Simulation summary

We ran SG4 on Ga2AlN2As in P3m1 and found that its volume is 14.2 A^3/atom.
When Mg₄IrPdGe₂ in P-6m2, no. 187 is calculated with HSE06 hybrid DFT, the volume is 17.4 A^3/atom.
When Ag₂TeI₆ in R-3, no. 148 is calculated with HSE06+D3(BJ), the volume is 33.4 A^3/atom.
When B8 AlP is calculated with GFN1-xTB (tight binding), the volume is 17.6 A^3/atom.